Computed values

Formula; Symmetry; Method; Volume [Å³ per atom]
Ca3Sb; Cmcm; r²SCAN; 33.7